Computed values

According to r²SCAN, a C dangling bond (backed by three Si) with added OH near the interface of SiO2 on the polar faces of 4H-SiC (0.9 Å from the SiO<sub>2</sub>/4H-SiC(000-1) C-face interface (interface 2), on the 4H-SiC side) (remark: one site in one model; one charge is only metastable; a lower structure may be missing; the same calculation in HSE06 missed its lab check) has a (+1/0) charge transition level above the VBM of 4H-SiC of -0.06 eV.
According to r²SCAN, the 10 O atoms (those within 4 Å of the defect) at an O vacancy (charge +2; the missing O was bonded to 3 In and 1 Zn; nearest metals Zn at 1.9 Å, In at 2.1 Å, In at 2.4 Å, In at 2.9 Å and In at 3.3 Å) in amorphous indium zinc oxide with an atomic In:Zn ratio of 2:1 (remark: not checked against measurements; a learned potential made the glass; includes a lasting rearrangement of the glass; without the cell's charged background, about 0.2 eV higher per unit of positive charge) has an average initial-state O 1s core-level binding energy shift relative to the same atoms in the defect-free structure of 0.26 eV.
At the r2SCAN+rVV10 level, wurtzite GaN with Y on 33.3% of the cation sites ((0001) film at -3% biaxial strain, one quasi-random Ga32Y16N48 cell) shows a Q<sub>Bader</sub>(Ga), mean of 1.62 e, a Q<sub>Bader</sub>(Y), mean of 1.96 e and a Q<sub>Bader</sub>(N), mean of -1.73 e.
According to ωB97M-V/SMD//B3LYP-D4, HF<sub>2</sub>⁻-mediated Si–O bond scission in [SiF<sub>3</sub>–OB(OH)<sub>3</sub>]⁻ (borosilicate glass cluster model) in water (3 added explicit waters, c(etchant) = 1 mol/L, along the associative path) (remark: this method missed its lab check; continuum solvation is poor at so high a charge) has a gas-phase electronic contribution to ΔG‡ at 25 °C of 157.5 kJ/mol, a continuum solvation contribution to the Gibbs energy of activation at 25 °C of -198.0 kJ/mol, a ZPE part of the Gibbs barrier (25 °C) of 16.6 kJ/mol, a thermal enthalpy contribution to the Gibbs free energy of activation at 25 °C of -2.8 kJ/mol and a −TΔS contribution to ΔG‡ at 25 °C of 60.6 kJ/mol.
At the binary-encounter-Bethe (BEB) theory on Hartree-Fock orbitals with an ωB97M-V threshold level, gaseous BMe(NMe2)2 (name: bis(dimethylamino)(methyl)borane) (remark: not checked against measurements) shows a total ionization cross section at an incident electron energy of 8 eV of 0.0527 Å², a total ionization cross section at an incident electron energy of 10 eV of 0.460 Å², a total ionization cross section at an incident electron energy of 12 eV of 1.02 Å², a total ionization cross section at an incident electron energy of 15 eV of 2.38 Å², a total ionization cross section at an incident electron energy of 20 eV of 6.60 Å² and a total ionization cross section at an incident electron energy of 30 eV of 13.2 Å².
At the PBEsol (partly with r2SCAN force constants) + T-matrix and Boltzmann transport level, an As-on-Zn substitution (As<sub>Zn</sub>) in zinc monoxide (ZnO) (q = +3, n<sub>def</sub> = 1 × 10²⁰ cm⁻³, no scattering by free carriers) (remark: the same calculation in r2SCAN missed its lab check on dopants that give free carriers; the defect's scattering is probably a little low) shows a mode-averaged phonon-defect scattering rate at ν = 1.5 THz of 4.8 ns⁻¹, a mode-averaged phonon-defect scattering rate at ν = 2 THz of 31 ns⁻¹, a mode-averaged phonon-defect scattering rate at ν = 3 THz of 120 ns⁻¹ and a mode-averaged phonon-defect scattering rate at ν = 4 THz of 94 ns⁻¹.
According to ωB97M-V//r2SCAN+rVV10, hexafluoroacetylacetone (enol) adsorbed on bare monoclinic WO3(001) (molecularly adsorbed at 0.92 per nm²) (remark: not checked against measurements) has a ΔE<sub>ads</sub> (negative means binding) of -1.00 eV.
According to HSE06 on r2SCAN+rVV10 geometries, Ce-doped polar orthorhombic ZrO<sub>2</sub> (Pca2₁) with Ce on 6.25% of cation sites (coherent with the (001) plane of the polar phase at -1% biaxial strain, in its own most stable orientation, one SQS supercell (Zr<sub>30</sub>Ce<sub>2</sub>O<sub>64</sub>)) (remark: not checked against measurements) has an energy of the highest filled state with respect to the polar Pca2_1 film's, with the anions as the alignment reference of 0.00 eV and a ΔE<sub>C</sub> relative to the polar Pca21 film (aligned at the anions) of 0.00 eV.
According to ωB97M-V//ωB97X-D3(BJ), the gas-phase dissociative ionization e⁻ + GaMe2Cl → GaMeCl⁺ + CH3 + 2 e⁻ (remark: not checked against measurements) has a thermochemical threshold at 0 K of 10.16 eV.
At the scalar-relativistic r2SCAN level, a neutral B atom interacting with a neutral Pt atom in vacuum (lowest electronic state found, unrestricted calculation) shows a total spin squared ⟨S²⟩ at an interatomic distance of 1.1 Å of 0.76, a total spin squared ⟨S²⟩ at an interatomic distance of 1.2 Å of 0.76, a total spin squared ⟨S²⟩ at an interatomic distance of 1.3 Å of 0.76, a total spin squared ⟨S²⟩ at an interatomic distance of 1.4 Å of 0.77 and a total spin squared ⟨S²⟩ at an interatomic distance of 1.5 Å of 0.77.
At the r2SCAN+rVV10 level, the reaction NH2* + H* → NH* + H2(g) (elimination from an adsorbed fragment; the group's H leaves with the other site's H, and its N atom bonds to that site) at two bonded surface atoms (Ga-NH2 and N-H) on otherwise clean GaN(10-10) surface (1.32 nm² supercell) shows a N–N distance for the bond formed in the reaction, in the product of 1.54 Å.
According to r²SCAN, B-doped wurtzite GaN with B on 8.33% of cation sites ((0001) film, biaxial strain ε = -3%, one Ga<sub>44</sub>B<sub>4</sub>N<sub>48</sub> quasirandom cell, lowest-lying unconstrained +P to −P path found, 48 f.u.) (remark: not checked against measurements) has a ferroelectric switching barrier of 121.3 meV per formula unit.
According to RPBE//rev-vdW-DF2, CH3C(CH3)(O)NC(CH3)N adsorbed on Cu(111) (remark: the same calculation in rev-vdW-DF2 missed its lab check) has a formation energy referenced to gas-phase CH<sub>4</sub>, NH<sub>3</sub>, H<sub>2</sub>O and H<sub>2</sub> of 8.36 eV.
According to r2SCAN+rVV10, a freestanding (110)-oriented monoclinic ZrO<sub>2</sub> (P21/c) thin film with a thickness of 8 cation layers (biaxial strain ε = +1.5%, bare surfaces) (remark: not checked against measurements) has a mean Bader charge of the cations in cation layer 1, counted inward from the surface and averaged over the two faces of 2.60 e, a mean Bader charge of the cations in cation layer 2, counted inward from the surface and averaged over the two faces of 2.65 e, a mean Bader charge of the cations in cation layer 3, counted inward from the surface and averaged over the two faces of 2.67 e and a mean Bader charge of the cations in cation layer 4, counted inward from the surface and averaged over the two faces of 2.67 e.
At the HSE06 + transition-state theory with a kT/h prefactor level, a-ZrO<sub>2</sub>/a-SiO<sub>2</sub> interface with a nearby oxygen vacancy (1.2 Å into the amorphous ZrO2 from interface 1, total charge +2, reaction: H in the O vacancy + H on a nearby anion → the vacancy + H2) (remark: one path at one site in one model; an end point may not be fully relaxed; more than one step, with one saddle converged; not checked against measurements) shows a base-10 logarithm of the zero-point-corrected forward rate in s⁻¹ at 125 °C of 6.5, a base-10 logarithm of the zero-point-corrected forward rate in s⁻¹ at 400 °C of 9.3, a log10(k<sub>reverse</sub> [s⁻¹]) at 125 °C, incl. ZPE of -2.9 and a log10(k<sub>reverse</sub> [s⁻¹]) at 400 °C, incl. ZPE of 3.8.
According to r2SCAN+rVV10, the reaction [C5H7O2]* + Ru(tmm)(CO)3 → [C5H7O2]Ru(tmm)(CO)2* + CO (Ru(tmm)(CO)3 = tricarbonyl(trimethylenemethane)ruthenium) at a full inhibitor layer of acetylacetone (enol) (bound by Hacac + OH* → C5H7O2* + H2O; 3.6 per nm²), less one molecule per cell, on non-crystalline Al<sub>2</sub>O<sub>3</sub> with 7.2 surface OH groups per square nanometer (surface cell area 1.11 nm²) (remark: an unconfirmed saddle; one patch of a glass that a learned potential made; the slab has a lower form) has a Bader charge of the reacting O atom at the transition state of -1.20 e, a Bader charge of the reacting Ru atom at the transition state of 0.90 e and a Bader charge of the reacting C atom at the transition state of 1.17 e.
According to r2SCAN+rVV10, the removal of one surface atom as Co(g) on initially bare CoSi2(111), ending in a Si-Co-Si trilayer, after adsorbing 12.8 H per nm² (1.10 nm² supercell) (remark: not checked against measurements; an upper bound) has a minimum removal energy over the sites sampled, any ligands coming from the surface of 5.97 eV.
According to r2SCAN+rVV10, a coherent epitaxial Ir film on V(110) (coverage of 1 monolayer) (remark: the slab's magnetism may be an artefact) has a work function, φ of 4.87 eV, a minimum interatomic distance between the first monolayer and substrate V of 2.56 Å, an atoms-in-molecules (AIM) charge per atom of the first layer of -0.52 e, an unsigned Hirshfeld spin moment per atom in the outermost layer of 0.00 Bohr magnetons and a first moment of the top layer's d-projected DOS relative to E<sub>F</sub> of -2.31 eV.
According to ωB97X-D3(BJ), gaseous WOCl4(SMe2) (name: tetrachloro(dimethyl sulfide)oxotungsten) has a charge on the W atom from Hirshfeld population analysis (HPA) of 0.60 e, a charge on the O atom from Hirshfeld population analysis (HPA) of -0.23 e, a Hirshfeld charge q(Cl) per atom of -0.14 e and a Hirshfeld charge on the dimethyl sulfide ligand of 0.18 e.
According to LAK on r2SCAN geometries, an O atom (bonded to 4 In; 2.60 Å from the defect) at interstitial H (charge -1; as H on metal; nearest metals In at 1.8 Å, In at 1.9 Å, In at 3.2 Å, In at 3.3 Å and In at 3.4 Å) in amorphous In2O3 (remark: such values missed their lab check; a learned potential made the glass; usually not the lowest form at this charge; includes a lasting rearrangement of the glass; the sign means little, as η is near 1) has a ¹⁷O C_Q of 1.36 MHz.
According to LAK on r2SCAN geometries, a Ga atom (bonded to 4 O; to 5 O without the defect; 2.38 Å from the defect) at an O vacancy holding two H (charge +2; as one H on metal and a hydroxyl; the missing O was bonded to 2 Ga and 1 Zn; nearest metals Ga at 1.8 Å, Zn at 1.9 Å, Ga at 2.4 Å, In at 2.8 Å and Zn at 3.6 Å) in amorphous InGaZnO<sub>4</sub> quenched at 270 K/ps (remark: such values missed their lab check; a learned potential made the glass; includes a lasting rearrangement of the glass; the sign means little, as η is near 1) has a C_Q(⁷¹Ga) of 27.2 MHz.
At the DD-RSH-CAM level, a Ni-on-B substitution (Ni<sub>B</sub>) in cubic boron nitride shows a d<sub>NN</sub>(Ni–N) at q = -2 of 1.83 Å and a magnitude of the Ni displacement from its lattice site for defect charge -2 of 0.02 Å.
According to ωB97M-V//ωB97X-D3(BJ), the gas-phase dissociative ionization e⁻ + SiMe(NHMe) → Si(NHMe)⁺ + CH3 + 2 e⁻ (remark: not checked against measurements) has a thermochemical threshold at 0 K of 9.63 eV.
At the ωB97M-V//r2SCAN+rVV10 level, Cr(CO)<sub>6</sub> on a clean germanium (100) surface, p(2×2) reconstruction with asymmetric (buckled) dimers (molecularly adsorbed at 0.78 per nm²) (remark: the same calculation in r2SCAN+rVV10 missed its lab check) shows a ΔE<sub>ads</sub> (negative means binding) of -0.56 eV.